DFT results

r2SCAN+rVV10 and r2SCAN gives Ge1 S2 Sn1 (space group Pmc2_1) a maximum longitudinal piezoelectric stress coefficient of 1.04 C/m², a maximum d_33 over all directions of 18.4 pC/N, a maximum piezoelectric strain constant in shear of 13.2 pC/N, a magnitude of d_h of 21.1 pC/N, a highest longitudinal piezoelectric coefficient g of 66.7 mV m/N and a square of the maximum thickness-mode electromechanical coupling factor of 7.2 %.
r²SCAN gives Pd1 Sn1 Zr1 (space group F-43m) a maximum longitudinal piezoelectric stress coefficient of 0.12 C/m², a maximum d_33 over all directions of 0.9 pC/N, a maximum piezoelectric strain constant in shear of 1.6 pC/N, a magnitude of d_h of 0.0 pC/N, a highest longitudinal piezoelectric coefficient g of 4.6 mV m/N and a square of the maximum thickness-mode electromechanical coupling factor of 0.0 %.
r²SCAN gives As3 P1 Si2 Zn2 (space group C2) a maximum longitudinal piezoelectric stress coefficient of 0.12 C/m², a maximum d_33 over all directions of 0.9 pC/N, a maximum piezoelectric strain constant in shear of 2.2 pC/N, a magnitude of d_h of 0.4 pC/N, a highest longitudinal piezoelectric coefficient g of 8.2 mV m/N and a square of the maximum thickness-mode electromechanical coupling factor of 0.1 %.
r2SCAN+U and HSE06 gives As1 Mn1 O8 Y2 (space group I-4m2) a maximum longitudinal piezoelectric stress coefficient of 0.13 C/m², a maximum d_33 over all directions of 0.5 pC/N, a maximum piezoelectric strain constant in shear of 5.3 pC/N, a magnitude of d_h of 0.0 pC/N, a highest longitudinal piezoelectric coefficient g of 5.0 mV m/N and a square of the maximum thickness-mode electromechanical coupling factor of 0.1 %.
r2SCAN+rVV10 and r2SCAN predicts that Cd1 Mg1 Se2 (space group Cm) has a maximum longitudinal piezoelectric stress coefficient of 0.37 C/m², a maximum d_33 over all directions of 8.8 pC/N, a maximum piezoelectric strain constant in shear of 13.6 pC/N, a magnitude of d_h of 0.3 pC/N, a highest longitudinal piezoelectric coefficient g of 112 mV m/N and a square of the maximum thickness-mode electromechanical coupling factor of 2.2 %.
r2SCAN+rVV10 and PBEsol+U predicts that Tl2MnSnTe4 (space group I-42m) has a maximum longitudinal piezoelectric stress coefficient of 0.07 C/m², a maximum d_33 over all directions of 2.3 pC/N, a maximum piezoelectric strain constant in shear of 4.5 pC/N, a magnitude of d_h of 0.0 pC/N, a highest longitudinal piezoelectric coefficient g of 8.6 mV m/N and a square of the maximum thickness-mode electromechanical coupling factor of 0.0 %.
r²SCAN predicts that Ga2 Ge1 Mg1 N4 (space group I-42m) has a maximum longitudinal piezoelectric stress coefficient of 0.55 C/m², a maximum d_33 over all directions of 1.9 pC/N, a maximum piezoelectric strain constant in shear of 4.2 pC/N, a magnitude of d_h of 0.0 pC/N, a highest longitudinal piezoelectric coefficient g of 22.5 mV m/N and a square of the maximum thickness-mode electromechanical coupling factor of 1.0 %.
r²SCAN gives MoO3 (space group Pna21) a maximum longitudinal piezoelectric stress coefficient of 2.87 C/m², a maximum d_33 over all directions of 22.0 pC/N, a square of the maximum thickness-mode electromechanical coupling factor of 4.4 %, a largest thickness-shear coupling k² of 10.3 %, a largest thin-film piezoelectric coefficient e_31,f of 2.46 C/m² and a maximum harvesting FOM (e_31,f)²/(ε_0ε_r) of 5.2 GPa.
r²SCAN gives Bi1 F7 Ge1 (space group P2_1) a maximum longitudinal piezoelectric stress coefficient of 0.52 C/m², a maximum d_33 over all directions of 5.9 pC/N, a maximum piezoelectric strain constant in shear of 6.5 pC/N, a magnitude of d_h of 6.8 pC/N, a highest longitudinal piezoelectric coefficient g of 58.6 mV m/N and a square of the maximum thickness-mode electromechanical coupling factor of 2.8 %.
r2SCAN+U and HSE06 predicts that O9 Sr3 V2 Zr1 (space group C2) has a maximum longitudinal piezoelectric stress coefficient of 2.80 C/m², a maximum d_33 over all directions of 11.1 pC/N, a maximum piezoelectric strain constant in shear of 21.7 pC/N, a magnitude of d_h of 6.4 pC/N, a highest longitudinal piezoelectric coefficient g of 19.0 mV m/N and a square of the maximum thickness-mode electromechanical coupling factor of 4.4 %.
r2SCAN+rVV10 and r2SCAN predicts that KCu2TaSe4 (space group Ama2) has a maximum longitudinal piezoelectric stress coefficient of 0.31 C/m², a magnitude of d_h of 1.7 pC/N and a highest longitudinal piezoelectric coefficient g of 132 mV m/N.
r²SCAN predicts that MgTiIrGa (space group F-43m) has a maximum longitudinal piezoelectric stress coefficient of 0.69 C/m², a maximum d_33 over all directions of 2.9 pC/N, a maximum piezoelectric strain constant in shear of 5.1 pC/N, a magnitude of d_h of 0.0 pC/N, a highest longitudinal piezoelectric coefficient g of 9.3 mV m/N and a square of the maximum thickness-mode electromechanical coupling factor of 0.5 %.
r²SCAN predicts that hafnium zirconate (HfZrO4) (space group I4_1md) has a maximum longitudinal piezoelectric stress coefficient of 0.02 C/m², a maximum d_33 over all directions of 0.1 pC/N, a maximum piezoelectric strain constant in shear of 0.1 pC/N, a magnitude of d_h of 0.1 pC/N, a highest longitudinal piezoelectric coefficient g of 0.2 mV m/N and a square of the maximum thickness-mode electromechanical coupling factor of 0.0 %.
r²SCAN gives PtAsP (space group P213) a maximum longitudinal piezoelectric stress coefficient of 0.01 C/m², a maximum d_33 over all directions of 0.0 pC/N, a maximum piezoelectric strain constant in shear of 0.0 pC/N, a magnitude of d_h of 0.0 pC/N, a highest longitudinal piezoelectric coefficient g of 0.1 mV m/N and a square of the maximum thickness-mode electromechanical coupling factor of 0.0 %.
r²SCAN predicts that Y4C3 (space group I-43d) has a maximum longitudinal piezoelectric stress coefficient of 3.60 C/m², a maximum d_33 over all directions of 58.1 pC/N, a maximum piezoelectric strain constant in shear of 101 pC/N, a magnitude of d_h of 0.0 pC/N, a highest longitudinal piezoelectric coefficient g of 56.1 mV m/N and a square of the maximum thickness-mode electromechanical coupling factor of 12.7 %.
r2SCAN and PBEsol+U predicts that CrPTe (space group P213) has a maximum longitudinal piezoelectric stress coefficient of 0.04 C/m², a maximum d_33 over all directions of 0.3 pC/N, a maximum piezoelectric strain constant in shear of 0.6 pC/N, a magnitude of d_h of 0.0 pC/N, a highest longitudinal piezoelectric coefficient g of 1.9 mV m/N and a square of the maximum thickness-mode electromechanical coupling factor of 0.0 %.